Relaxed structures from a DFT study of Al on Cd's site at the Te core of the 30° Shockley partial in CdTe (F-43m)

They can include metastable forms and reference structures, such as a clean host or a free molecule. Learned potentials proposed many of the starting structures, and made any amorphous part.

The defect in the dipole's cell (AlCd287Te288, charge +2, net moment 1 μB), relaxed in r2SCAN:
576
Lattice="24.8616 -22.7179 1.0841 23.4425 22.7179 -1.3517 0 0 18.5481" pbc="T T T"
Cd 33.178 11.856 -0.653
Cd 17.076 11.754 -0.555
Te 17.119 14.616 -0.55
Te 27.883 7.086 -0.456
Cd 22.486 8 -0.452
Cd 30.539 8.055 -0.527
Te 22.475 10.845 -0.488
Te 30.516 10.884 -0.546
Cd 25.152 11.8 -0.485
Te 25.175 14.643 -0.457
Cd 19.811 15.553 -0.468
Cd 27.849 15.609 -0.493
Cd 27.954 4.254 -0.363
Te 19.885 18.406 -0.382
Te 27.903 18.455 -0.407
Cd 22.576 19.373 -0.355
Cd 25.517 0.466 -0.156
Te 30.858 -0.51 -0.145
Cd 33.472 0.513 -0.145
Cd 31.095 -3.349 0.097
Te 36.622 -4.206 0.198
Te 17.772 -8.046 0.348
Cd 36.599 -7.089 0.317
Cd 15.061 -3.256 0.327
Cd 12.413 -7.084 0.61
Cd 39.332 -3.381 0.61
Te 12.407 -4.274 0.704
Te 9.739 -8.039 0.755
Cd 7.138 -3.314 0.84
Te 39.6 -0.504 0.922
Te 47.62 -0.501 0.888
Te 7.308 -0.417 0.9
Cd 44.964 0.466 0.934
Cd 4.599 0.523 1.059
Te 4.858 3.337 1.316
Cd 7.567 4.22 1.333
Cd 39.953 4.373 1.328
Te 7.661 7.065 1.415
Te 39.928 7.176 1.412
Cd 10.365 7.986 1.544
Cd 37.232 0.756 1.566
Te 13.128 3.165 1.632
Te 37.251 3.511 1.64
Cd 34.533 8.122 1.634
Cd 13.066 11.792 1.631
Te 15.758 7.046 1.723
Te 34.53 10.936 1.656
Cd 15.785 4.193 1.762
Te 31.894 7.113 1.789
Cd 18.445 7.987 1.811
Te 18.442 10.84 1.769
Te 26.501 10.865 1.831
Cd 21.126 11.78 1.827
Cd 29.17 11.826 1.776
Te 21.16 14.629 1.849
Te 29.179 14.663 1.815
Te 21.26 3.299 1.924
Cd 31.929 4.291 1.869
Te 23.854 7.077 1.872
Cd 26.524 8.027 1.86
Cd 23.842 15.583 1.866
Cd 26.592 19.403 1.929
Cd 13.665 0.308 1.995
Te 29.302 3.29 1.964
Cd 23.93 4.239 1.961
Te 23.914 18.429 1.953
Cd 21.491 0.471 2.136
Te 18.844 -0.492 2.166
Te 26.856 -0.492 2.181
Te 34.861 -0.501 2.186
Cd 29.509 0.464 2.165
Te 24.374 -4.255 2.371
Te 32.492 -4.267 2.43
Cd 19.015 -3.313 2.43
Cd 27.047 -3.326 2.362
Te 21.72 -19.422 2.519
Cd 24.398 -18.442 2.451
Te 24.47 -15.609 2.531
Cd 27.15 -14.65 2.506
Te 27.176 -11.812 2.52
Cd 29.864 -10.888 2.536
Te 21.781 -8.028 2.539
Te 29.851 -8.041 2.485
Cd 24.454 -7.09 2.477
Cd 32.537 -7.127 2.543
Cd 35.182 -3.369 2.479
Cd 19.173 -14.619 2.628
Te 35.243 -11.873 2.611
Cd 21.821 -10.858 2.567
Te 37.945 -8.054 2.649
Te 16.376 -4.296 2.611
Te 19.144 -11.8 2.674
Cd 16.425 -7.114 2.67
Cd 13.771 -10.866 2.848
Cd 40.643 -7.155 2.849
Te 13.755 -8.05 2.905
Te 40.702 -4.289 2.926
Cd 43.416 -3.368 3.022
Cd 11.117 -3.299 3.049
Cd 8.399 -7.072 3.069
Te 8.43 -4.236 3.162
Te 43.608 -0.518 3.237
Cd 40.992 0.513 3.248
Te 11.205 -0.482 3.256
Cd 8.623 0.568 3.301
Te 3.375 -0.472 3.42
Cd 0.696 0.47 3.466
Te 41.188 3.318 3.631
Te 8.963 3.364 3.649
Cd 38.587 8.113 3.744
Cd 11.729 4.228 3.85
Te 11.705 7.072 3.888
Te 35.899 7.212 3.943
Cd 35.853 4.415 3.972
Cd 14.406 7.984 4.034
Te 14.41 10.847 3.966
Cd 33.17 11.868 3.978
Te 17.214 3.297 4.119
Te 19.816 7.08 4.144
Cd 30.535 8.055 4.109
Te 22.48 10.855 4.149
Te 30.513 10.885 4.09
Cd 17.098 11.776 4.085
Te 17.13 14.634 4.087
Cd 27.853 15.611 4.142
Te 33.281 3.32 4.194
Cd 19.89 4.24 4.227
Te 27.878 7.083 4.18
Cd 22.497 8.013 4.186
Cd 25.157 11.805 4.151
Te 25.179 14.647 4.18
Cd 19.822 15.562 4.17
Te 27.919 18.454 4.234
Te 25.289 3.292 4.294
Cd 27.945 4.25 4.274
Te 19.893 18.413 4.254
Cd 22.586 19.375 4.278
Te 14.943 -0.52 4.483
Te 22.827 -0.48 4.484
Te 30.865 -0.509 4.498
Cd 17.559 0.495 4.487
Cd 25.489 0.462 4.483
Cd 33.478 0.514 4.496
Cd 28.408 -18.438 4.748
Te 28.418 -4.265 4.691
Cd 23.018 -3.31 4.684
Cd 31.097 -3.347 4.734
Te 25.728 -19.41 4.756
Cd 20.43 -18.436 4.846
Te 28.499 -15.602 4.812
Cd 31.202 -14.694 4.833
Te 31.221 -11.842 4.849
Cd 25.831 -10.871 4.838
Te 25.806 -8.033 4.798
Cd 28.486 -7.108 4.797
Te 20.355 -4.259 4.757
Te 36.622 -4.208 4.833
Te 20.47 -15.608 4.938
Cd 23.148 -14.648 4.855
Te 23.153 -11.815 4.882
Cd 33.914 -10.918 4.933
Te 33.917 -8.052 4.867
Cd 20.43 -7.089 4.859
Cd 15.041 -3.307 4.921
Cd 17.8 -10.859 5.001
Te 17.762 -8.037 4.996
Cd 36.598 -7.093 4.951
Te 15.12 -11.79 5.158
Cd 12.42 -7.132 5.243
Cd 39.333 -3.383 5.246
Te 12.415 -4.315 5.332
Te 9.728 -8.025 5.378
Cd 7.147 -3.28 5.51
Te 47.63 -0.498 5.499
Te 39.604 -0.506 5.56
Cd 44.972 0.466 5.556
Te 7.391 -0.441 5.677
Cd 12.52 0.385 5.666
Cd 4.713 0.497 5.764
Te 4.908 3.331 5.964
Cd 7.616 4.26 5.989
Cd 39.953 4.376 5.966
Te 7.673 7.101 6.086
Te 39.927 7.179 6.05
Cd 37.238 0.756 6.207
Te 13.03 3.196 6.168
Cd 10.387 7.979 6.234
Te 37.252 3.511 6.277
Cd 34.528 8.129 6.268
Te 34.523 10.943 6.288
Cd 13.068 11.808 6.273
Cd 15.745 4.118 6.39
Te 15.738 6.996 6.361
Te 31.891 7.113 6.425
Te 18.437 10.822 6.408
Cd 29.169 11.827 6.414
Cd 31.926 4.29 6.505
Te 23.853 7.074 6.51
Cd 18.418 7.964 6.452
Cd 26.523 8.025 6.498
Te 26.501 10.863 6.468
Cd 21.12 11.769 6.467
Te 21.156 14.62 6.487
Te 29.183 14.663 6.452
Cd 23.837 15.577 6.503
Te 21.252 3.295 6.569
Te 29.298 3.289 6.6
Cd 23.925 4.236 6.602
Te 23.909 18.422 6.589
Cd 26.588 19.395 6.56
Te 18.826 -0.496 6.836
Te 26.847 -0.495 6.814
Te 34.867 -0.501 6.825
Cd 21.485 0.469 6.799
Cd 29.501 0.462 6.8
Te 24.375 -4.257 7.007
Cd 27.049 -3.328 7.001
Cd 24.406 -18.446 7.079
Cd 27.158 -14.653 7.131
Te 29.855 -8.044 7.117
Cd 24.454 -7.093 7.114
Te 32.495 -4.265 7.066
Cd 35.185 -3.369 7.115
Cd 18.991 -3.33 7.068
Te 21.726 -19.422 7.152
Te 24.477 -15.612 7.161
Te 27.18 -11.815 7.152
Cd 21.822 -10.858 7.206
Cd 29.868 -10.892 7.159
Te 21.779 -8.028 7.177
Cd 32.54 -7.125 7.172
Cd 19.173 -14.618 7.266
Te 35.252 -11.873 7.266
Te 19.144 -11.799 7.31
Te 37.948 -8.041 7.287
Cd 16.413 -7.087 7.314
Te 16.336 -4.267 7.268
Cd 13.768 -10.867 7.49
Cd 40.648 -7.147 7.487
Te 13.749 -8.05 7.559
Te 40.707 -4.282 7.564
Cd 8.41 -7.083 7.714
Cd 43.422 -3.362 7.657
Cd 11.139 -3.328 7.669
Te 8.449 -4.248 7.816
Te 43.622 -0.513 7.869
Cd 41.003 0.512 7.882
Te 3.322 -0.478 8.041
Te 11.428 -0.548 8.046
Cd 0.658 0.482 8.093
Cd 8.73 0.483 8.063
Te 8.978 3.304 8.312
Te 41.191 3.317 8.266
Cd 38.585 8.114 8.382
Cd 11.747 4.078 8.533
Te 11.724 6.968 8.547
Cd 35.851 4.415 8.607
Te 35.897 7.212 8.574
Te 14.406 10.835 8.6
Cd 33.163 11.853 8.619
Cd 14.393 7.971 8.664
Cd 30.531 8.048 8.747
Te 30.505 10.878 8.729
Cd 17.093 11.772 8.719
Te 17.128 14.631 8.724
Te 17.15 3.272 8.769
Te 33.28 3.319 8.829
Te 19.8 7.05 8.778
Te 27.874 7.08 8.819
Cd 22.482 7.994 8.822
Te 22.474 10.84 8.786
Cd 25.15 11.794 8.788
Te 25.173 14.638 8.817
Cd 19.82 15.562 8.805
Cd 27.847 15.602 8.777
Te 25.287 3.29 8.931
Cd 19.846 4.203 8.865
Cd 27.944 4.247 8.911
Te 19.892 18.414 8.89
Te 27.907 18.444 8.869
Cd 22.585 19.378 8.913
Te 14.666 -0.591 9.093
Te 22.83 -0.487 9.126
Te 30.863 -0.513 9.132
Cd 17.362 0.454 9.069
Cd 25.492 0.461 9.122
Cd 33.476 0.512 9.131
Te 28.421 -4.272 9.326
Cd 23.015 -3.318 9.318
Te 25.729 -19.404 9.39
Cd 28.415 -18.435 9.359
Te 28.493 -15.598 9.446
Te 25.81 -8.036 9.432
Cd 28.493 -7.117 9.433
Te 20.35 -4.258 9.391
Cd 31.1 -3.352 9.372
Cd 20.434 -18.438 9.479
Cd 23.156 -14.652 9.487
Cd 31.181 -14.656 9.475
Te 23.158 -11.819 9.517
Te 31.217 -11.812 9.489
Cd 25.837 -10.874 9.472
Te 33.917 -8.031 9.504
Cd 20.428 -7.089 9.497
Te 36.624 -4.202 9.472
Te 20.476 -15.61 9.571
Cd 17.797 -10.857 9.634
Cd 33.911 -10.891 9.564
Te 17.758 -8.034 9.627
Cd 36.602 -7.085 9.591
Cd 14.976 -3.346 9.618
Te 15.118 -11.789 9.799
Cd 12.398 -7.151 9.9
Cd 39.334 -3.379 9.882
Te 9.71 -8.042 10.032
Te 12.352 -4.339 10.015
Te 47.634 -0.496 10.145
Cd 7.137 -3.303 10.154
Te 39.602 -0.502 10.191
Cd 44.975 0.466 10.199
Te 7.301 -0.459 10.338
Cd 4.642 0.513 10.359
Te 4.889 3.339 10.592
Cd 7.593 4.273 10.603
Cd 39.953 4.373 10.6
Te 7.663 7.113 10.708
Te 39.928 7.176 10.685
Cd 37.234 0.757 10.837
Cd 10.374 8.002 10.821
Te 13.121 3.191 10.919
Te 37.251 3.513 10.912
Cd 34.531 8.118 10.905
Te 34.528 10.932 10.922
Cd 13.072 11.802 10.91
Te 15.764 7.057 11.003
Te 18.445 10.842 11.044
Cd 15.775 4.207 11.077
Cd 31.927 4.288 11.141
Te 23.844 7.067 11.147
Te 31.892 7.11 11.061
Cd 18.451 7.99 11.092
Cd 26.515 8.019 11.136
Te 26.495 10.857 11.107
Cd 21.129 11.781 11.102
Cd 29.163 11.819 11.055
Te 21.16 14.63 11.123
Te 29.171 14.657 11.092
Cd 23.842 15.583 11.139
Te 21.236 3.29 11.2
Te 29.299 3.287 11.235
Cd 23.914 4.227 11.236
Te 23.911 18.429 11.226
Cd 26.588 19.405 11.193
Te 18.738 -0.487 11.417
Te 26.853 -0.498 11.446
Cd 21.416 0.457 11.4
Cd 29.506 0.461 11.435
Te 34.865 -0.501 11.461
Cd 13.62 0.381 11.477
Te 24.376 -4.259 11.641
Cd 27.049 -3.332 11.632
Cd 24.403 -18.444 11.711
Cd 24.457 -7.094 11.747
Te 32.495 -4.267 11.706
Cd 18.988 -3.311 11.697
Te 21.724 -19.422 11.789
Te 24.477 -15.61 11.801
Cd 27.159 -14.652 11.768
Te 27.181 -11.814 11.792
Cd 21.823 -10.862 11.837
Cd 29.87 -10.892 11.813
Te 21.783 -8.033 11.808
Te 29.855 -8.043 11.762
Cd 32.541 -7.128 11.818
Cd 35.185 -3.369 11.754
Cd 19.173 -14.621 11.896
Te 35.249 -11.858 11.889
Te 19.146 -11.802 11.94
Te 37.948 -8.045 11.925
Te 16.345 -4.285 11.906
Cd 16.412 -7.108 11.954
Cd 13.769 -10.868 12.135
Cd 40.646 -7.15 12.124
Te 13.746 -8.05 12.21
Te 40.703 -4.284 12.2
Cd 43.417 -3.365 12.293
Cd 8.392 -7.083 12.365
Cd 11.1 -3.309 12.367
Te 8.417 -4.246 12.479
Te 43.609 -0.516 12.501
Cd 40.992 0.512 12.517
Te 3.35 -0.468 12.699
Te 11.169 -0.499 12.661
Cd 0.676 0.474 12.74
Cd 8.599 0.578 12.653
Te 41.188 3.316 12.902
Te 8.951 3.373 12.938
Cd 38.588 8.108 13.018
Cd 11.716 4.225 13.149
Cd 35.853 4.413 13.245
Te 11.703 7.07 13.167
Te 35.899 7.21 13.215
Te 14.408 10.843 13.244
Cd 14.405 7.979 13.318
Cd 33.176 11.851 13.25
Te 17.208 3.289 13.411
Te 19.812 7.077 13.426
Cd 30.533 8.051 13.382
Te 22.478 10.854 13.425
Te 30.514 10.88 13.365
Cd 17.095 11.773 13.36
Cd 25.155 11.806 13.426
Te 17.126 14.631 13.362
Cd 19.819 15.56 13.443
Cd 27.851 15.619 13.415
Te 33.281 3.319 13.467
Cd 19.885 4.237 13.516
Cd 27.944 4.247 13.546
Te 27.877 7.08 13.453
Cd 22.494 8.011 13.464
Te 25.177 14.649 13.455
Te 19.885 18.411 13.527
Te 27.909 18.466 13.508
Cd 22.576 19.375 13.548
Te 25.286 3.29 13.564
Te 22.812 -0.482 13.724
Cd 25.477 0.459 13.739
Te 30.865 -0.51 13.768
Cd 17.54 0.485 13.811
Cd 33.478 0.513 13.769
Cd 23.013 -3.31 13.948
Te 14.9 -0.49 13.901
Te 25.717 -19.407 14.027
Cd 28.393 -18.427 13.983
Te 20.351 -4.258 14.009
Te 28.418 -4.266 13.963
Cd 31.097 -3.348 14.008
Cd 20.43 -18.437 14.114
Te 28.495 -15.594 14.087
Cd 31.198 -14.687 14.129
Cd 23.149 -14.649 14.121
Te 31.22 -11.837 14.135
Cd 25.832 -10.871 14.108
Te 33.917 -8.051 14.146
Te 25.807 -8.034 14.069
Cd 20.432 -7.088 14.125
Cd 28.487 -7.109 14.07
Te 36.623 -4.208 14.11
Te 20.471 -15.609 14.207
Te 23.154 -11.817 14.153
Cd 33.915 -10.917 14.212
Cd 36.598 -7.093 14.228
Cd 15.028 -3.294 14.235
Cd 17.803 -10.869 14.269
Te 17.769 -8.048 14.259
Te 15.123 -11.796 14.437
Cd 12.417 -7.097 14.547
Cd 39.333 -3.382 14.521
Te 9.739 -8.043 14.654
Te 12.394 -4.277 14.669
Cd 7.143 -3.286 14.826
Te 39.605 -0.505 14.833
Te 47.609 -0.498 14.77
Cd 44.953 0.468 14.83
Te 7.324 -0.385 15.087
Cd 12.439 0.357 15.137
Cd 4.608 0.527 15.057
Te 4.849 3.347 15.233
Cd 7.558 4.232 15.245
Cd 39.954 4.371 15.239
Te 39.93 7.174 15.323
Te 7.664 7.068 15.377
Cd 37.237 0.754 15.479
Te 13.022 3.176 15.458
Cd 10.378 7.962 15.512
Cd 34.532 8.123 15.543
Te 37.252 3.51 15.551
Te 15.728 6.972 15.641
Te 34.528 10.937 15.563
Cd 13.061 11.797 15.552
Cd 15.758 4.087 15.711
Te 31.893 7.112 15.698
Cd 18.405 7.955 15.734
Te 18.428 10.814 15.683
Te 26.497 10.86 15.742
Cd 21.112 11.762 15.742
Cd 29.164 11.815 15.689
Te 29.165 14.651 15.727
Te 21.267 3.298 15.843
Cd 31.927 4.29 15.778
Te 23.856 7.077 15.785
Cd 26.526 8.023 15.772
Te 21.148 14.614 15.762
Cd 23.828 15.569 15.777
Cd 26.564 19.377 15.835
Te 29.299 3.289 15.871
Cd 23.934 4.24 15.877
Te 23.888 18.415 15.863
Te 18.875 -0.489 16.115
Te 26.845 -0.492 16.071
Te 34.865 -0.502 16.099
Cd 21.518 0.47 16.063
Cd 29.499 0.462 16.067
Cd 24.394 -18.441 16.348
Te 24.372 -4.255 16.273
Te 32.492 -4.265 16.341
Cd 19.004 -3.319 16.328
Cd 27.044 -3.325 16.269
Te 21.716 -19.422 16.426
Te 24.468 -15.608 16.436
Cd 27.147 -14.648 16.401
Te 27.175 -11.811 16.428
Cd 29.862 -10.886 16.441
Te 21.78 -8.028 16.445
Te 29.851 -8.039 16.396
Cd 24.453 -7.09 16.384
Cd 32.537 -7.124 16.448
Cd 35.183 -3.37 16.39
Cd 19.175 -14.623 16.537
Te 35.245 -11.889 16.544
Cd 21.823 -10.857 16.476
Te 16.368 -4.291 16.53
Te 19.148 -11.804 16.58
Te 37.944 -8.052 16.564
Cd 16.428 -7.103 16.582
Cd 13.769 -10.864 16.766
Te 13.76 -8.048 16.838
Cd 40.643 -7.153 16.762
Te 40.703 -4.287 16.839
Cd 43.417 -3.364 16.933
Cd 8.4 -7.148 16.987
Cd 11.063 -3.253 16.983
Te 8.433 -4.312 17.089
Te 43.617 -0.516 17.148
Cd 40.998 0.51 17.16
Te 3.263 -0.492 17.324
Al 8.631 0.435 17.285
Te 11.056 -0.455 17.449
Cd 0.607 0.485 17.374
Te 41.189 3.316 17.542
Te 8.896 3.111 17.551
Cd 38.587 8.108 17.654
Cd 11.725 3.998 17.821
Te 11.684 6.902 17.821
Cd 35.852 4.413 17.882
Te 35.898 7.21 17.852
Cd 14.359 7.928 17.937
Te 14.39 10.801 17.874
Te 17.192 3.228 18.05
Te 33.279 3.319 18.103
Cd 19.856 4.207 18.138
Te 19.807 7.054 18.052
Te 14.791 -0.573 18.19
Te 25.3 3.295 18.205
Te 22.862 -0.483 18.392
Cd 17.393 0.372 18.402
Cd 28.378 -18.418 18.639
Te 28.415 -4.265 18.599
Cd 23.02 -3.314 18.59
Te 25.703 -19.403 18.666
Te 28.477 -15.587 18.723
Cd 25.832 -10.87 18.749
Te 25.804 -8.032 18.707
Cd 28.486 -7.11 18.708
Te 20.359 -4.257 18.657
Cd 20.431 -18.436 18.757
Te 20.472 -15.608 18.849
Cd 31.17 -14.662 18.753
Cd 23.151 -14.649 18.764
Te 23.153 -11.816 18.793
Te 31.212 -11.82 18.765
Cd 33.906 -10.897 18.839
Te 33.914 -8.037 18.779
Cd 20.435 -7.085 18.768
Cd 17.804 -10.867 18.906
Te 15.123 -11.796 19.068
